| compound | system | method | remark | shortest distance from La to F [Å] | mean change in the bond vectors far from the dopants [Å] |
|---|---|---|---|---|---|
| isolated slab with 6 metal-atom layers built from bulk ferroelectric Pca21 HfO2 in the (100) orientation | polarization along c, 1×2 supercell of 51 Å², unpassivated, 1 La on Hf sites and 1 F on O sites, dopants at the surface cation layer | r²SCAN+rVV10 | not checked against measurements; the doped film is only metastable | 2.52 | 0.01 |